[r²SCAN] low-density a-InGaZnO₄ model with ρ = 5.24 g·cm⁻³, O atom (bonded to 2 In and 2 Zn; 3.52 Å from the defect) at an O vacancy (charge 0; the missing O was bonded to 1 In, 2 Ga and 1 Zn; nearest metals Zn at 1.7 Å, Ga at 1.8 Å, Ga at 1.9 Å, In at 2.5 Å and Zn at 3.7 Å) (remark: such values missed their lab check; a learned potential made the glass): ¹⁷O NMR quadrupolar coupling parameter C_Q = -3.36 MHz, EFG tensor asymmetry = 0.86
[r²SCAN] a-InGaZnO (In:Ga:Zn = 1:3:2), O atom (bonded to 1 In, 1 Ga and 1 Zn at 1.84 to 2.16 Å), sample 3, generated by quenching, no defect introduced (remark: such values missed their lab check; a learned potential made the glass): ¹⁷O NMR quadrupolar coupling parameter C_Q = 4.77 MHz, EFG tensor asymmetry = 0.27
[HSE06 on r2SCAN geometries] a-InGaZnO (In:Ga:Zn = 1:2:1), O atom (bonded to 2 In and 2 Ga; 3.13 Å from the defect) at an O vacancy holding one H (charge -1; as H on metal; the missing O was bonded to 2 In and 1 Ga; nearest metals Ga at 1.6 Å, In at 1.9 Å, In at 2.3 Å, In at 3.2 Å and Zn at 3.3 Å) (remark: such values missed their lab check; a learned potential made the glass; metals trap two of the electrons, and in HSE06 such forms are almost never as stable as charge +1; the sign means little, as η is near 1): ¹⁷O NMR quadrupolar coupling parameter C_Q = 1.65 MHz
[r²SCAN] a-InGaZnO (In:Ga:Zn = 2:1:1), O atom (bonded to 3 In and 1 Zn at 2.04 to 2.23 Å), sample 6, generated by quenching, no defect introduced (remark: such values missed their lab check; a learned potential made the glass): ¹⁷O NMR quadrupolar coupling parameter C_Q = -1.80 MHz, EFG tensor asymmetry = 0.64
[r²SCAN] a-InGaZnO (In:Ga:Zn = 3:1:2), O atom (bonded to 3 In and 1 Zn; 2.99 Å from the defect) at an O vacancy holding one H (charge -1; as H on metal; the missing O was bonded to 2 In and 1 Ga; nearest metals In at 2.0 Å, In at 2.3 Å, Ga at 2.4 Å, Ga at 3.0 Å and Zn at 3.5 Å) (remark: such values missed their lab check; a learned potential made the glass; metals trap two of the electrons, and in HSE06 such forms are almost never as stable as charge +1): ¹⁷O NMR quadrupolar coupling parameter C_Q = 4.01 MHz, EFG tensor asymmetry = 0.32
[r²SCAN] a-InGaZnO (In:Ga:Zn = 2:2:1), O atom (bonded to 1 In, 1 Ga and 1 Zn; 3.43 Å from the defect) at interstitial H (charge -1; as a hydroxyl; nearest metals Zn at 2.6 Å, In at 2.7 Å, In at 2.8 Å, In at 3.0 Å and Ga at 3.2 Å) (remark: such values missed their lab check; a learned potential made the glass; metals trap two of the electrons, and in HSE06 such forms are almost never as stable as charge +1; includes a lasting rearrangement of the glass): ¹⁷O NMR quadrupolar coupling parameter C_Q = 4.81 MHz, EFG tensor asymmetry = 0.23